formula  symmetry  system  theory  remark  result
Na2LaSbTe4  P2/m  -  r²SCAN+D3(BJ)-ATM  -  harmonic average of the effective mass of holes over crystal directions 0.340 m₀
SnAt2  P63mc  freestanding sheet, 3-layer slab  r²SCAN+rVV10  -  harmonic average of the effective mass of holes over crystal directions 1.970 m₀
Ag4SiGeS6  Cm  -  DFT-PBEsol  -  harmonic average of the effective mass of holes over crystal directions 0.778 m₀; median optical transition energy 4.608 eV; excess enthalpy over a mechanical mixture of Cmc21 Ag2GeS3 and Cmc21 Ag2SiS3 0.034 meV atom⁻¹
ordered Sn0.25Ge0.5Si0.25Te1.25S0.75  P1  -  SCAN+rVV10  doubtful  harmonic average of the effective mass of holes over crystal directions 0.688 m₀
hafnium tin platinum selenide HfSnPtSe6  R3  -  r²SCAN+D3(BJ)  -  harmonic average of the effective mass of holes over crystal directions 0.562 m₀
HgIn2PbI3Cl  Cm  -  DFT-PBEsol  -  harmonic average of the effective mass of holes over crystal directions 0.600 m₀; excess enthalpy over a mechanical mixture of C2/m HgIn2PbCl4 and C2/m HgIn2PbI4 -4.589 meV atom⁻¹
SiBiTe3  P-31m  -  DFT (LDA)  -  harmonic average of the effective mass of holes over crystal directions 0.284 m₀
KGeF2I  P21/m  -  DFT (LDA)  doubtful  harmonic average of the effective mass of holes over crystal directions 0.458 m₀